Simulation summary

1. C14H15Cl2HgN3 (P-1): r2SCAN+rVV10 convex hull distance ΔE_hull 218 meV/atom, cohesive energy 4.69 eV per atom, crystal density 2.27 g/cm3, formation energy per atom including spin-orbit coupling -0.102 eV per atom
2. La2ZnBi4 (P-4m2): r2SCAN+rVV10 Fermi-level density of states g(E_F) in the presence of SOC 0.36 per eV per atom
3. TlPtH2Cl8 (C2/m): r2SCAN+rVV10 electron occupation of the 6s subshell per thallium atom 1.6, occupied Tl 6s band centre relative to the VBM -4.31 eV, electron occupation of the 6p subshell per thallium atom 1.0, electron occupation of the 5d subshell per platinum atom 8.0, occupied Pt 5d band centre relative to the VBM -4.41 eV, electron occupation of the 1s subshell per hydrogen atom 0.5
4. Rb3NaCe3S8 (R-3m): r2SCAN+rVV10 hole effective mass in the ab plane 5.6 m0, hole effective mass along the c axis 15 m0
5. Nb2Cr3Mn (P6_3/mmc): DFT-r2SCAN ρλ product along the least favorable axis 28.0 ×10⁻¹⁶ Ω m²
6. CsMgCd3As3 (Pmm2): r2SCAN+rVV10 hole effective mass along the c axis 0.82 m0, hole mass along the b-axis 1.0 m0, hole effective mass along a 1.1 m0
7. YbBe13 (Fm-3c): DFT-r2SCAN Fermi-level density of states g(E_F) in the presence of SOC 0.32 per eV per atom
8. Mg12Ga6Sn (R-3): DFT-r2SCAN reflectance at 450 nm 84 %, reflectance at 550 nm 83 %, reflectance at 633 nm 83 %, reflectance at 650 nm 83 %
9. BaGe2Br6 (C2/m): r2SCAN+rVV10 occupied Br 4p band centre relative to the VBM -2.39 eV
10. Cs (caesium) (I4/mmm): DFT-r2SCAN Cs-site V_zz 0.13 ×10²¹ V/m², (V_xx − V_yy)/V_zz at the Cs site 0.09, Cs NQCC (absolute value) 0.011 MHz, highest nuclear quadrupole resonance frequency of cesium 0.002 MHz
11. Cs2Si2Se5 (C2/c): r2SCAN+rVV10 m_e* 0.79 m0
12. Sr5Br8Cl2 (P4/n): DFT-r2SCAN r2SCAN E_g w/o SOC 5.19 eV
13. MgRh2PtB (P4/mmm): DFT-r2SCAN mean atomic volume 13.8 Å3/atom
14. Na2TlFeF6 (R3): r2SCAN+U NN Fe–F separation 1.93 Å, NN Na–F separation 2.22 Å, NN Tl–F separation 2.58 Å
15. MgCoF5 (P2_1/c): r2SCAN+U electron DOS effective mass 24 m0, electron effective density of states (Nc) at 300 K 3e+21 cm⁻³, energy separation to the next conduction band of the same spin 0.00 eV, hole effective mass 17 m0, m_dh* 13 m0, N_v at 300 K 1.2e+21 cm⁻³
16. NaLi4Cl5 (C2/m): DFT-HSE06 theoretical E_g 7.38 eV